Simulation summary

At the PBE level, ordered W0.5Mo0.5N in P3m1, no. 156 (-1.5% biaxial strain in the (10-10) plane) shows an energy relative to the unstrained cell of 7.380 meV/atom and a mean in-plane stress, positive in tension of -6.007 GPa.

According to PET-OMat-S (machine-learned potential), ordered Si0.5Ge0.5 in Cm, no. 8 (+1.5% uniaxial strain along [100]) has an energy relative to the unstrained cell of 2.308 meV/atom and a uniaxial stress, positive in tension of 2.069 GPa.

At the LDA level, vacancy-ordered double perovskite cesium hexaiodoplatinate (+2.4% biaxial strain in the (111) plane, other dimensions held) shows an energy relative to the unstrained cell of 6.630 meV/atom and a mean in-plane stress, positive in tension of 1.097 GPa.

At the PBE level, SnGeSb4Se8 in Cm (+0.5% uniaxial strain along [100]) shows an energy relative to the unstrained cell of 0.056 meV/atom and a uniaxial stress, positive in tension of 0.129 GPa.

According to PET-OMat-S (machine-learned potential), NaLiS2 in P3m1 (+1.5% biaxial strain in the (0001) plane) has an energy relative to the unstrained cell of 1.984 meV/atom and a mean in-plane stress, positive in tension of 1.029 GPa.

At the rigid-ion Morse (force field) level, ZnSnO3 (zinc metastannate) in R3c, no. 161 (-3.6% biaxial strain in the (0001) plane) shows an energy relative to the unstrained cell of 31.92 meV/atom and a mean in-plane stress, positive in tension of -13.48 GPa.

According to PBEsol, In5P2As3 in R3m (+1.5% biaxial strain in the (11-20) plane) has an energy relative to the unstrained cell of 4.225 meV/atom and a mean in-plane stress, positive in tension of 1.670 GPa.

According to r²SCAN, ordered InTe0.5S0.5 in Fmmm, no. 69 (-1.6% biaxial strain in the (001) plane) has an energy relative to the unstrained cell of 2.980 meV/atom and a mean in-plane stress, positive in tension of -0.994 GPa.

According to LDA, B2 AlIr (-3% uniaxial strain along [111], other dimensions held) has an energy relative to the unstrained cell of 18.56 meV/atom and a uniaxial stress, positive in tension of -15.65 GPa.

At the PET-OMAD-S (machine-learned potential) level, a two-dimensional structure of indium gallium selenide (In5GaSe6) (+1.2% biaxial strain in its plane) shows an energy relative to the unstrained cell of 2.078 meV/atom and a mean in-plane stress, positive in tension of 0.797 N/m.

At the PET-OMat-S+D3(BJ) (machine-learned potential) level, La2TiO5 in Pnma (+2.4% uniaxial strain along [100], other dimensions held) shows an energy relative to the unstrained cell of 4.672 meV/atom and a uniaxial stress, positive in tension of 3.969 GPa.

At the MACE-MPA-0 (machine-learned potential) level, InVO4 in I41/a (+1.5% uniaxial strain along [110], other dimensions held) shows an energy relative to the unstrained cell of 1.675 meV/atom and a uniaxial stress, positive in tension of 3.076 GPa.

At the PET-OMAD-S (machine-learned potential) level, omega-titanium (+3% biaxial strain in the (10-10) plane) shows an energy relative to the unstrained cell of 17.01 meV/atom and a mean in-plane stress, positive in tension of 5.434 GPa.

According to MACE-MPA-0 (machine-learned potential), lead titanium tin oxide (Pb2TiSnO6) in Pmm2, no. 25 (+2.25% shear strain between [100] and [001]) has an energy relative to the unstrained cell of -1.113 meV/atom and a shear stress of 0.250 GPa.

According to PBE, barium strontium titanium oxide (Ba2SrTi3O9) in P3m1, no. 156 (+0.75% biaxial strain in the (001) plane) (remark: doubtful: the cells may differ in a second way, such as a distortion that only some of them made, so their differences needn't come from the stated change) has an energy relative to the unstrained cell of 0.731 meV/atom and a mean in-plane stress, positive in tension of 1.836 GPa.

According to PBEsol, PbGeSi14 in P-42m, no. 111 (-1% biaxial strain in the (100) plane) has an energy relative to the unstrained cell of 1.959 meV/atom and a mean in-plane stress, positive in tension of -1.507 GPa.

At the PET-OMat-S (machine-learned potential) level, ordered PbZr0.5Ti0.5O3 in P4mm, no. 99 (-2.4% biaxial strain in the (001) plane) shows an energy relative to the unstrained cell of 3.370 meV/atom and a mean in-plane stress, positive in tension of -1.762 GPa.

According to PET-OMat-S (machine-learned potential), intermetallic IrRh2Co3 in Cm, no. 8 (+2.25% shear strain between [010] and [001]) has an energy relative to the unstrained cell of 2.108 meV/atom and a shear stress of 2.372 GPa.

According to rigid-ion Morse (force field), TiSi3O8 in P3m1, no. 156 (+2.4% uniaxial strain along [1-100], other dimensions held) has an energy relative to the unstrained cell of 5.781 meV/atom and a uniaxial stress, positive in tension of 4.135 GPa.

According to Tersoff (force field), ordered Ge0.3Si0.7 in Cm, no. 8 (-0.8% uniaxial strain along [010]) has an energy relative to the unstrained cell of 0.595 meV/atom and a uniaxial stress, positive in tension of -1.133 GPa.

According to PBEsol, LiNbO3 in P21/c (-2.25% uniaxial strain along [100]) has an energy relative to the unstrained cell of 1.082 meV/atom and a uniaxial stress, positive in tension of -1.272 GPa.

At the PBEsol level, ordered Sn0.75Ge0.25O2 in I-42m, no. 121 (-2.4% biaxial strain in the (001) plane) shows an energy relative to the unstrained cell of 16.72 meV/atom and a mean in-plane stress, positive in tension of -10.40 GPa.

According to CHGNet 0.3.0 (machine-learned potential), FeCaOS in Cmc21, no. 36 (-1.5% biaxial strain in the (001) plane) (remark: doubtful: it relaxed to a cell whose proportions differ from the given one's by over 8%) has an energy relative to the unstrained cell of 1.518 meV/atom and a mean in-plane stress, positive in tension of -0.925 GPa.

According to PET-OMat-S (machine-learned potential), Cd3Zn2S5 in R3m (+2% uniaxial strain along [11-20]) has an energy relative to the unstrained cell of 1.673 meV/atom and a uniaxial stress, positive in tension of 1.131 GPa.